According to DFT-r2SCAN, In2Pr2BaO7 in P42/mnm (remark: 4f levels left out) has a rate of change of the band gap with pressure of 48.9 meV/GPa, a theoretical bandgap volume deformation potential αV of -6.78 eV, a theoretical aV (lowest direct gap) of -6.78 eV and a B of 139 GPa. At the DFT-r2SCAN level, Ca2PdCuSb2 in P-6m2 shows a ΔHf of -0.87 eV atom⁻¹.